DFT results

[PET-OMAD-S (machine-learned potential)] Al₂NP (Pmn2₁), biaxially strained by -1.5% in the (001) plane: strain energy per atom = 5.790 meV/atom, ⟨σ∥⟩ (tension positive) = -4.341 GPa
[vdW-DF2] RaSr2Se3 (P-3m1), +2% biaxial strain in the (11-20) plane, other dimensions held: strain energy per atom = 7.238 meV/atom, ⟨σ∥⟩ (tension positive) = 1.595 GPa
[rigid-ion Morse (force field)] Al4GeO8 (C2/m), +2% uniaxial strain along [100]: strain energy per atom = 1.684 meV/atom, uniaxial stress (tension positive) = 2.789 GPa
[PET-OMat-S+D3(BJ) (machine-learned potential)] MgTe (R3̄m), -1% axial strain in the [112̄0] direction: strain energy per atom = 0.462 meV/atom, uniaxial stress (tension positive) = -0.434 GPa
[Stillinger-Weber (force field)] Cd₄Zn₂Se₂Te₃S (P1), biaxially strained by +2% in the (100) plane: strain energy per atom = 7.520 meV/atom, ⟨σ∥⟩ (tension positive) = 2.081 GPa
[PET-OMAD-S+D3(BJ) (machine-learned potential)] InGaY₂N₄ (R3m), +3.6% axial strain in the [112̄0] direction: strain energy per atom = 6.877 meV/atom, uniaxial stress (tension positive) = 3.739 GPa
[r²SCAN] 2H-AgAlO₂, biaxially strained by -1.5% in the (112̄0) plane: strain energy per atom = 7.092 meV/atom, ⟨σ∥⟩ (tension positive) = -7.073 GPa
[r2SCAN+SOC] TiSi₄TaC₆ (P3m1), biaxially strained by -1.2% in the (101̄0) plane: strain energy per atom = 4.862 meV/atom, ⟨σ∥⟩ (tension positive) = -5.815 GPa
[DFT-LDA] Li₃N (Pm3̄m), +1.5% axial strain in the [001] direction: strain energy per atom = 1.167 meV/atom, uniaxial stress (tension positive) = 1.703 GPa
[MACE-MPA-0+D3(BJ) (machine-learned potential)] tetragonal SrC₂ (I4/mmm), biaxially strained by -4.5% in the (001) plane: strain energy per atom = 44.63 meV/atom, ⟨σ∥⟩ (tension positive) = -9.614 GPa
[r²SCAN] GaAl7N8 (Cmmm), +1% biaxial strain in the (001) plane: strain energy per atom = 3.514 meV/atom, ⟨σ∥⟩ (tension positive) = 6.832 GPa
[r²SCAN] GaAl₂P₃ (P3m1), biaxially strained by -2.4% in the (0001) plane: strain energy per atom = 15.97 meV/atom, ⟨σ∥⟩ (tension positive) = -5.328 GPa
[GGA-PBEsol] CdZn3Te4 (P-4m2), +1.6% biaxial strain in the (001) plane: strain energy per atom = 2.636 meV/atom, ⟨σ∥⟩ (tension positive) = 0.884 GPa
[r2SCAN+rVV10] Cr₆PdPtN₂ (Fm3̄m), under +6.75% shear between [001] and [110] (remark: doubtful): strain energy per atom = -48.18 meV/atom, stress in shear = 5.692 GPa
[SevenNet-l3i5 (machine-learned potential)] NbIr3 (Pm-3m), +2.25% biaxial strain in the (001) plane, other dimensions held: strain energy per atom = 29.87 meV/atom, ⟨σ∥⟩ (tension positive) = 13.18 GPa
[SevenNet-l3i5 (machine-learned potential)] WGe (P2₁3), -4.5% axial strain in the [111] direction: strain energy per atom = 15.21 meV/atom, uniaxial stress (tension positive) = -6.759 GPa